Computed values

Within LAK + Boltzmann transport with a constant mean free path, MgAg2Zn in No. 225 (r2SCAN-relaxed structure) (remark: not checked against measurements) is found to have a [ρ(B) − ρ(0)]/ρ(0) (orbital, B ⊥ J, mean of three axes, Bλ = 100 T nm) of 0.85 %, a [ρ(B) − ρ(0)]/ρ(0) (orbital, B ⊥ J, mean of three axes, Bλ = 1000 T nm) of 22 %, a relative resistivity change from orbital motion in a longitudinal magnetic field, averaged over three axes at Bℓ = 100 T nm of 0.26 % and a relative resistivity change from orbital motion in a longitudinal magnetic field, averaged over three axes at Bℓ = 1000 T nm of 9.4 %.
Within r²SCAN + Boltzmann transport with a constant mean free path, LaAuAl3 in No. 107 (r2SCAN-relaxed structure) (remark: not checked against measurements) is found to have a [ρ(B) − ρ(0)]/ρ(0) (orbital, B ⊥ J, mean of three axes, Bλ = 100 T nm) of 0.62 %, a [ρ(B) − ρ(0)]/ρ(0) (orbital, B ⊥ J, mean of three axes, Bλ = 1000 T nm) of 22 %, a relative resistivity change from orbital motion in a longitudinal magnetic field, averaged over three axes at Bℓ = 100 T nm of 0.20 % and a relative resistivity change from orbital motion in a longitudinal magnetic field, averaged over three axes at Bℓ = 1000 T nm of 7.0 %.
CoSb2 (cobalt diantimonide) in No. 58 (after r2SCAN structural relaxation, unit cell with c < a < b) was studied in r²SCAN + spin-orbit coupling + Boltzmann transport with a constant mean free path (remark: not checked against measurements), where its [ρ(B) − ρ(0)]/ρ(0) (orbital, B ⊥ J, mean of three axes, Bλ = 100 T nm) equals 1.3 %, its [ρ(B) − ρ(0)]/ρ(0) (orbital, B ⊥ J, mean of three axes, Bλ = 1000 T nm) equals 39 %, its relative resistivity change from orbital motion in a longitudinal magnetic field, averaged over three axes at Bℓ = 100 T nm equals 0.19 % and its relative resistivity change from orbital motion in a longitudinal magnetic field, averaged over three axes at Bℓ = 1000 T nm equals 8.8 %.
LiPdIn2 in No. 225 (r2SCAN-relaxed structure) was studied in HSE06 + Boltzmann transport with a constant mean free path (remark: not checked against measurements), where its [ρ(B) − ρ(0)]/ρ(0) (orbital, B ⊥ J, mean of three axes, Bλ = 100 T nm) equals 0.72 %, its [ρ(B) − ρ(0)]/ρ(0) (orbital, B ⊥ J, mean of three axes, Bλ = 1000 T nm) equals 22 %, its relative resistivity change from orbital motion in a longitudinal magnetic field, averaged over three axes at Bℓ = 100 T nm equals 0.45 % and its relative resistivity change from orbital motion in a longitudinal magnetic field, averaged over three axes at Bℓ = 1000 T nm equals 16 %.
Within r²SCAN + spin-orbit coupling + Boltzmann transport with a constant mean free path, CuAu3 in Pm-3m (r2SCAN structure) (remark: not checked against measurements) is found to have a [ρ(B) − ρ(0)]/ρ(0) (orbital, B ⊥ J, mean of three axes, Bλ = 100 T nm) of 2.9 %, a [ρ(B) − ρ(0)]/ρ(0) (orbital, B ⊥ J, mean of three axes, Bλ = 1000 T nm) of 54 %, a relative resistivity change from orbital motion in a longitudinal magnetic field, averaged over three axes at Bℓ = 100 T nm of 0.60 % and a relative resistivity change from orbital motion in a longitudinal magnetic field, averaged over three axes at Bℓ = 1000 T nm of 12 %.
Within HSE06 + Boltzmann transport with a constant mean free path, La3Ru8B6 in Fmmm (r2SCAN structure, axes a < b < c) (remark: not checked against measurements) is found to have a [ρ(B) − ρ(0)]/ρ(0) (orbital, B ⊥ J, mean of three axes, Bλ = 100 T nm) of 3.0 %, a [ρ(B) − ρ(0)]/ρ(0) (orbital, B ⊥ J, mean of three axes, Bλ = 1000 T nm) of 69 %, a relative resistivity change from orbital motion in a longitudinal magnetic field, averaged over three axes at Bℓ = 100 T nm of 1.0 % and a relative resistivity change from orbital motion in a longitudinal magnetic field, averaged over three axes at Bℓ = 1000 T nm of 16 %.
La3HfBi5 in No. 193 (r2SCAN-relaxed structure) was studied in r²SCAN + Boltzmann transport with a constant mean free path (remark: not checked against measurements; without dispersion, so weakly bound layers or chains may lie too far apart), where its [ρ(B) − ρ(0)]/ρ(0) (orbital, B ⊥ J, mean of three axes, Bλ = 100 T nm) equals 2.9 %, its [ρ(B) − ρ(0)]/ρ(0) (orbital, B ⊥ J, mean of three axes, Bλ = 1000 T nm) equals 41 %, its relative resistivity change from orbital motion in a longitudinal magnetic field, averaged over three axes at Bℓ = 100 T nm equals 2.0 % and its relative resistivity change from orbital motion in a longitudinal magnetic field, averaged over three axes at Bℓ = 1000 T nm equals 19 %.
Nb4CoSi in No. 124 (r2SCAN-relaxed structure) was studied in PBEsol + Boltzmann transport with a constant mean free path (remark: not checked against measurements), where its [ρ(B) − ρ(0)]/ρ(0) (orbital, B ⊥ J, mean of three axes, Bλ = 100 T nm) equals 3.2 %, its [ρ(B) − ρ(0)]/ρ(0) (orbital, B ⊥ J, mean of three axes, Bλ = 1000 T nm) equals 76 %, its relative resistivity change from orbital motion in a longitudinal magnetic field, averaged over three axes at Bℓ = 100 T nm equals 1.3 % and its relative resistivity change from orbital motion in a longitudinal magnetic field, averaged over three axes at Bℓ = 1000 T nm equals 24 %.
TaPt3 in No. 59 (DFT-r2SCAN optimised structure, a0 < c0 < b0) was studied in LAK + Boltzmann transport with a constant mean free path (remark: not checked against measurements), where its [ρ(B) − ρ(0)]/ρ(0) (orbital, B ⊥ J, mean of three axes, Bλ = 100 T nm) equals 1.1 %, its [ρ(B) − ρ(0)]/ρ(0) (orbital, B ⊥ J, mean of three axes, Bλ = 1000 T nm) equals 34 %, its relative resistivity change from orbital motion in a longitudinal magnetic field, averaged over three axes at Bℓ = 100 T nm equals 0.43 % and its relative resistivity change from orbital motion in a longitudinal magnetic field, averaged over three axes at Bℓ = 1000 T nm equals 11 %.
Within PBEsol + Boltzmann transport with a constant mean free path, YCu4In in F-43m (r2SCAN structure) (remark: not checked against measurements; its Fermi surface is small, so slight doping could change this greatly) is found to have a [ρ(B) − ρ(0)]/ρ(0) (orbital, B ⊥ J, mean of three axes, Bλ = 100 T nm) of 4.1 %, a [ρ(B) − ρ(0)]/ρ(0) (orbital, B ⊥ J, mean of three axes, Bλ = 1000 T nm) of 230 %, a relative resistivity change from orbital motion in a longitudinal magnetic field, averaged over three axes at Bℓ = 100 T nm of 0.25 % and a relative resistivity change from orbital motion in a longitudinal magnetic field, averaged over three axes at Bℓ = 1000 T nm of 3.0 %.
Within HSE06 + Boltzmann transport with a constant mean free path, Y2Ir3Si5 in No. 72 (after r2SCAN structural relaxation, unit cell with c < a < b) (remark: not checked against measurements) is found to have a [ρ(B) − ρ(0)]/ρ(0) (orbital, B ⊥ J, mean of three axes, Bλ = 100 T nm) of 4.3 %, a [ρ(B) − ρ(0)]/ρ(0) (orbital, B ⊥ J, mean of three axes, Bλ = 1000 T nm) of 89 %, a relative resistivity change from orbital motion in a longitudinal magnetic field, averaged over three axes at Bℓ = 100 T nm of 2.1 % and a relative resistivity change from orbital motion in a longitudinal magnetic field, averaged over three axes at Bℓ = 1000 T nm of 26 %.
Within r²SCAN + spin-orbit coupling + Boltzmann transport with a constant mean free path, TaBe2 in Fd-3m (r2SCAN structure) (remark: not checked against measurements) is found to have a [ρ(B) − ρ(0)]/ρ(0) (orbital, B ⊥ J, mean of three axes, Bλ = 100 T nm) of 0.82 %, a [ρ(B) − ρ(0)]/ρ(0) (orbital, B ⊥ J, mean of three axes, Bλ = 1000 T nm) of 37 %, a relative resistivity change from orbital motion in a longitudinal magnetic field, averaged over three axes at Bℓ = 100 T nm of 0.41 % and a relative resistivity change from orbital motion in a longitudinal magnetic field, averaged over three axes at Bℓ = 1000 T nm of 13 %.
Zr5Pb3 in No. 193 (r2SCAN-relaxed structure) was studied in r²SCAN + Boltzmann transport with a constant mean free path (remark: not checked against measurements), where its [ρ(B) − ρ(0)]/ρ(0) (orbital, B ⊥ J, mean of three axes, Bλ = 100 T nm) equals 2.3 %, its [ρ(B) − ρ(0)]/ρ(0) (orbital, B ⊥ J, mean of three axes, Bλ = 1000 T nm) equals 58 %, its relative resistivity change from orbital motion in a longitudinal magnetic field, averaged over three axes at Bℓ = 100 T nm equals 1.1 % and its relative resistivity change from orbital motion in a longitudinal magnetic field, averaged over three axes at Bℓ = 1000 T nm equals 21 %.
1T-cobalt ditelluride (r2SCAN-relaxed structure) was studied in HSE06 + Boltzmann transport with a constant mean free path (remark: not checked against measurements; without dispersion, so weakly bound layers or chains may lie too far apart), where its [ρ(B) − ρ(0)]/ρ(0) (orbital, B ⊥ J, mean of three axes, Bλ = 100 T nm) equals 0.49 %, its [ρ(B) − ρ(0)]/ρ(0) (orbital, B ⊥ J, mean of three axes, Bλ = 1000 T nm) equals 15 %, its relative resistivity change from orbital motion in a longitudinal magnetic field, averaged over three axes at Bℓ = 100 T nm equals 0.28 % and its relative resistivity change from orbital motion in a longitudinal magnetic field, averaged over three axes at Bℓ = 1000 T nm equals 10 %.
Ca3Au in No. 62 (after r2SCAN structural relaxation, unit cell with c < a < b) was studied in r²SCAN + spin-orbit coupling + Boltzmann transport with a constant mean free path (remark: not checked against measurements), where its [ρ(B) − ρ(0)]/ρ(0) (orbital, B ⊥ J, mean of three axes, Bλ = 100 T nm) equals 5.7 %, its [ρ(B) − ρ(0)]/ρ(0) (orbital, B ⊥ J, mean of three axes, Bλ = 1000 T nm) equals 130 %, its relative resistivity change from orbital motion in a longitudinal magnetic field, averaged over three axes at Bℓ = 100 T nm equals 2.3 % and its relative resistivity change from orbital motion in a longitudinal magnetic field, averaged over three axes at Bℓ = 1000 T nm equals 29 %.
LaAlGe (lanthanum aluminum germanide) in No. 109 (r2SCAN-relaxed structure) was studied in LAK + Boltzmann transport with a constant mean free path (remark: not checked against measurements), where its [ρ(B) − ρ(0)]/ρ(0) (orbital, B ⊥ J, mean of three axes, Bλ = 100 T nm) equals 12 %, its [ρ(B) − ρ(0)]/ρ(0) (orbital, B ⊥ J, mean of three axes, Bλ = 1000 T nm) equals 320 %, its relative resistivity change from orbital motion in a longitudinal magnetic field, averaged over three axes at Bℓ = 100 T nm equals 2.7 % and its relative resistivity change from orbital motion in a longitudinal magnetic field, averaged over three axes at Bℓ = 1000 T nm equals 24 %.
YVB4 in Pbam (r2SCAN structure, axes c < a < b) was studied in r²SCAN + Boltzmann transport with a constant mean free path (remark: not checked against measurements), where its [ρ(B) − ρ(0)]/ρ(0) (orbital, B ⊥ J, mean of three axes, Bλ = 100 T nm) equals 3.5 %, its [ρ(B) − ρ(0)]/ρ(0) (orbital, B ⊥ J, mean of three axes, Bλ = 1000 T nm) equals 110 %, its relative resistivity change from orbital motion in a longitudinal magnetic field, averaged over three axes at Bℓ = 100 T nm equals 1.7 % and its relative resistivity change from orbital motion in a longitudinal magnetic field, averaged over three axes at Bℓ = 1000 T nm equals 26 %.
NbPSe in No. 71 (r2SCAN-relaxed structure, a < b < c) was studied in HSE06 + Boltzmann transport with a constant mean free path (remark: not checked against measurements), where its [ρ(B) − ρ(0)]/ρ(0) (orbital, B ⊥ J, mean of three axes, Bλ = 100 T nm) equals 1.0 %, its [ρ(B) − ρ(0)]/ρ(0) (orbital, B ⊥ J, mean of three axes, Bλ = 1000 T nm) equals 49 %, its relative resistivity change from orbital motion in a longitudinal magnetic field, averaged over three axes at Bℓ = 100 T nm equals 0.17 % and its relative resistivity change from orbital motion in a longitudinal magnetic field, averaged over three axes at Bℓ = 1000 T nm equals 6.7 %.
MoGe2 (molybdenum digermanide) in No. 62 (r2SCAN-relaxed structure, b < a < c) was studied in PBEsol + Boltzmann transport with a constant mean free path (remark: not checked against measurements), where its [ρ(B) − ρ(0)]/ρ(0) (orbital, B ⊥ J, mean of three axes, Bλ = 100 T nm) equals 2.6 %, its [ρ(B) − ρ(0)]/ρ(0) (orbital, B ⊥ J, mean of three axes, Bλ = 1000 T nm) equals 84 %, its relative resistivity change from orbital motion in a longitudinal magnetic field, averaged over three axes at Bℓ = 100 T nm equals 1.0 % and its relative resistivity change from orbital motion in a longitudinal magnetic field, averaged over three axes at Bℓ = 1000 T nm equals 15 %.
Within LAK + Boltzmann transport with a constant mean free path, LaPt in No. 63 (DFT-r2SCAN optimised structure, a0 < c0 < b0) (remark: not checked against measurements) is found to have a [ρ(B) − ρ(0)]/ρ(0) (orbital, B ⊥ J, mean of three axes, Bλ = 100 T nm) of 1.5 %, a [ρ(B) − ρ(0)]/ρ(0) (orbital, B ⊥ J, mean of three axes, Bλ = 1000 T nm) of 31 %, a relative resistivity change from orbital motion in a longitudinal magnetic field, averaged over three axes at Bℓ = 100 T nm of 0.75 % and a relative resistivity change from orbital motion in a longitudinal magnetic field, averaged over three axes at Bℓ = 1000 T nm of 16 %.
Within PBEsol + Boltzmann transport with a constant mean free path, HfCo2Si2 in I4/mmm (r2SCAN structure) (remark: not checked against measurements) is found to have a [ρ(B) − ρ(0)]/ρ(0) (orbital, B ⊥ J, mean of three axes, Bλ = 100 T nm) of 0.91 %, a [ρ(B) − ρ(0)]/ρ(0) (orbital, B ⊥ J, mean of three axes, Bλ = 1000 T nm) of 30 %, a relative resistivity change from orbital motion in a longitudinal magnetic field, averaged over three axes at Bℓ = 100 T nm of 0.39 % and a relative resistivity change from orbital motion in a longitudinal magnetic field, averaged over three axes at Bℓ = 1000 T nm of 9.1 %.
AuAl in P21/m (r2SCAN structure, axes b < a < c) was studied in r²SCAN + spin-orbit coupling + Boltzmann transport with a constant mean free path (remark: not checked against measurements), where its [ρ(B) − ρ(0)]/ρ(0) (orbital, B ⊥ J, mean of three axes, Bλ = 100 T nm) equals 2.0 %, its [ρ(B) − ρ(0)]/ρ(0) (orbital, B ⊥ J, mean of three axes, Bλ = 1000 T nm) equals 46 %, its relative resistivity change from orbital motion in a longitudinal magnetic field, averaged over three axes at Bℓ = 100 T nm equals 0.65 % and its relative resistivity change from orbital motion in a longitudinal magnetic field, averaged over three axes at Bℓ = 1000 T nm equals 14 %.
La3In4Ge in No. 140 (r2SCAN-relaxed structure) was studied in PBEsol + Boltzmann transport with a constant mean free path (remark: not checked against measurements), where its [ρ(B) − ρ(0)]/ρ(0) (orbital, B ⊥ J, mean of three axes, Bλ = 100 T nm) equals 5.9 %, its [ρ(B) − ρ(0)]/ρ(0) (orbital, B ⊥ J, mean of three axes, Bλ = 1000 T nm) equals 100 %, its relative resistivity change from orbital motion in a longitudinal magnetic field, averaged over three axes at Bℓ = 100 T nm equals 3.6 % and its relative resistivity change from orbital motion in a longitudinal magnetic field, averaged over three axes at Bℓ = 1000 T nm equals 40 %.
Within LAK + Boltzmann transport with a constant mean free path, L12 Pt3Zn (r2SCAN-relaxed structure) (remark: not checked against measurements) is found to have a [ρ(B) − ρ(0)]/ρ(0) (orbital, B ⊥ J, mean of three axes, Bλ = 100 T nm) of 0.91 %, a [ρ(B) − ρ(0)]/ρ(0) (orbital, B ⊥ J, mean of three axes, Bλ = 1000 T nm) of 34 %, a relative resistivity change from orbital motion in a longitudinal magnetic field, averaged over three axes at Bℓ = 100 T nm of 0.40 % and a relative resistivity change from orbital motion in a longitudinal magnetic field, averaged over three axes at Bℓ = 1000 T nm of 11 %.
Within HSE06 + Boltzmann transport with a constant mean free path, LaRhSi in No. 198 (r2SCAN-relaxed structure) (remark: not checked against measurements) is found to have a [ρ(B) − ρ(0)]/ρ(0) (orbital, B ⊥ J, mean of three axes, Bλ = 100 T nm) of 0.59 %, a [ρ(B) − ρ(0)]/ρ(0) (orbital, B ⊥ J, mean of three axes, Bλ = 1000 T nm) of 39 %, a relative resistivity change from orbital motion in a longitudinal magnetic field, averaged over three axes at Bℓ = 100 T nm of 0.26 % and a relative resistivity change from orbital motion in a longitudinal magnetic field, averaged over three axes at Bℓ = 1000 T nm of 11 %.
Within LAK + Boltzmann transport with a constant mean free path, Zr7P4 in No. 12 (r²SCAN geometry, b < c < a setting) (remark: not checked against measurements) is found to have a [ρ(B) − ρ(0)]/ρ(0) (orbital, B ⊥ J, mean of three axes, Bλ = 100 T nm) of 3.8 %, a [ρ(B) − ρ(0)]/ρ(0) (orbital, B ⊥ J, mean of three axes, Bλ = 1000 T nm) of 89 %, a relative resistivity change from orbital motion in a longitudinal magnetic field, averaged over three axes at Bℓ = 100 T nm of 2.0 % and a relative resistivity change from orbital motion in a longitudinal magnetic field, averaged over three axes at Bℓ = 1000 T nm of 32 %.
Chevrel-phase AgMo6Se8 (r2SCAN-relaxed structure) was studied in HSE06 + Boltzmann transport with a constant mean free path (remark: not checked against measurements), where its [ρ(B) − ρ(0)]/ρ(0) (orbital, B ⊥ J, mean of three axes, Bλ = 100 T nm) equals 1.3 %, its [ρ(B) − ρ(0)]/ρ(0) (orbital, B ⊥ J, mean of three axes, Bλ = 1000 T nm) equals 45 %, its relative resistivity change from orbital motion in a longitudinal magnetic field, averaged over three axes at Bℓ = 100 T nm equals 0.80 % and its relative resistivity change from orbital motion in a longitudinal magnetic field, averaged over three axes at Bℓ = 1000 T nm equals 22 %.
Within LAK + Boltzmann transport with a constant mean free path, Mg3Ru2 in No. 213 (r2SCAN-relaxed structure) (remark: not checked against measurements) is found to have a [ρ(B) − ρ(0)]/ρ(0) (orbital, B ⊥ J, mean of three axes, Bλ = 100 T nm) of 0.83 %, a [ρ(B) − ρ(0)]/ρ(0) (orbital, B ⊥ J, mean of three axes, Bλ = 1000 T nm) of 39 %, a relative resistivity change from orbital motion in a longitudinal magnetic field, averaged over three axes at Bℓ = 100 T nm of 0.49 % and a relative resistivity change from orbital motion in a longitudinal magnetic field, averaged over three axes at Bℓ = 1000 T nm of 12 %.
α-titanium (r2SCAN-relaxed structure) was studied in r²SCAN + Boltzmann transport with a constant mean free path (remark: not checked against measurements; the lattice has imaginary phonons at 295 K in one or more functionals), where its [ρ(B) − ρ(0)]/ρ(0) (orbital, B ⊥ J, mean of three axes, Bλ = 100 T nm) equals 0.29 %, its [ρ(B) − ρ(0)]/ρ(0) (orbital, B ⊥ J, mean of three axes, Bλ = 1000 T nm) equals 18 %, its relative resistivity change from orbital motion in a longitudinal magnetic field, averaged over three axes at Bℓ = 100 T nm equals 0.072 % and its relative resistivity change from orbital motion in a longitudinal magnetic field, averaged over three axes at Bℓ = 1000 T nm equals 2.4 %.
Hf3Te2 in No. 139 (r2SCAN-relaxed structure) was studied in LAK + Boltzmann transport with a constant mean free path (remark: not checked against measurements; without dispersion, so weakly bound layers or chains may lie too far apart), where its [ρ(B) − ρ(0)]/ρ(0) (orbital, B ⊥ J, mean of three axes, Bλ = 100 T nm) equals 0.96 %, its [ρ(B) − ρ(0)]/ρ(0) (orbital, B ⊥ J, mean of three axes, Bλ = 1000 T nm) equals 38 %, its relative resistivity change from orbital motion in a longitudinal magnetic field, averaged over three axes at Bℓ = 100 T nm equals 0.29 % and its relative resistivity change from orbital motion in a longitudinal magnetic field, averaged over three axes at Bℓ = 1000 T nm equals 13 %.
β′-AgZn in Pm-3m (r2SCAN structure) was studied in r²SCAN + Boltzmann transport with a constant mean free path (remark: not checked against measurements), where its [ρ(B) − ρ(0)]/ρ(0) (orbital, B ⊥ J, mean of three axes, Bλ = 100 T nm) equals 0.61 %, its [ρ(B) − ρ(0)]/ρ(0) (orbital, B ⊥ J, mean of three axes, Bλ = 1000 T nm) equals 16 %, its relative resistivity change from orbital motion in a longitudinal magnetic field, averaged over three axes at Bℓ = 100 T nm equals 0.16 % and its relative resistivity change from orbital motion in a longitudinal magnetic field, averaged over three axes at Bℓ = 1000 T nm equals 6.2 %.
Within r²SCAN + Boltzmann transport with a constant mean free path, Ti2Ni2In in No. 136 (r2SCAN-relaxed structure) (remark: not checked against measurements) is found to have a [ρ(B) − ρ(0)]/ρ(0) (orbital, B ⊥ J, mean of three axes, Bλ = 100 T nm) of 2.1 %, a [ρ(B) − ρ(0)]/ρ(0) (orbital, B ⊥ J, mean of three axes, Bλ = 1000 T nm) of 34 %, a relative resistivity change from orbital motion in a longitudinal magnetic field, averaged over three axes at Bℓ = 100 T nm of 1.4 % and a relative resistivity change from orbital motion in a longitudinal magnetic field, averaged over three axes at Bℓ = 1000 T nm of 19 %.